Computed values

crystal & space group & system & method & remark & result \\
\hline
cubic ordered Mg$_{0.75}$Cd$_{0.25}$Te & P$\bar{4}$3m & substitutional As on the Cd site, alloy with an ordered atomic arrangement & hybrid DFT (HSE06) & - & emission width at 300 K (hole capture at charge 0) 0.52 eV \\
GaAl3P4 & P-43m & Sn on P's site, an ordered alloy & hybrid DFT (HSE06) & not checked against measurements & emission width at 300 K (electron capture at charge 0) 0.32 eV \\